Computed values

| Formula | Symmetry | Case | Theory | Result |
|---|---|---|---|---|
| Nb6V5Ni | Immm | - | SevenNet-0 (machine-learned potential) | volume 15.6 Å³/atom |
| K3CsCl8F4 | #139 | - | PET-MAD-S 1.6 (machine-learned potential) | formation energy -1.54 eV/atom |
| Sb3Cl14Br | #87 | same cell size and shape as P3Cl14Br | r2SCAN0 | calculated smallest direct gap 2.422 eV |
| CrMnAs2 | Pmn21 | - | PBEsol | longest distance from Cr to its first shell of neighbours 2.874 Å |
| Cd4Hg2S3Se3 | #156 | +1.6% biaxial strain parallel to (0001) | HSE06 | strain normal to the (0001) plane -1.313 % |
| AuBSe2 | #122 | - | PBEsol | calculated smallest direct gap 0.636 eV |
| Nb3TiSi2Sn2 | #156 | - | HISS | density of states within about 0.2 eV of the Fermi level 0.383 states/eV per atom |
| Eu2AgAuAs2 | P-6m2 | - | HSE06 | calculated band gap 0.00 eV |